r2SCAN+rVV10 gives the reaction Nb-O + HF → Nb-F + H-O of one molecule with one Nb-O bond in glassy Nb2O5 (prior to gas exposure, at one typical 2 Å bond between the Nb to be attacked (bound to 6 O) and the leaving O (bound to 2 Nb, bond angle 163°)) (remark: a learned potential made the glass) a Bader charge of the attacked Nb of 2.87 e and a Bader charge of the leaving O of -1.13 e.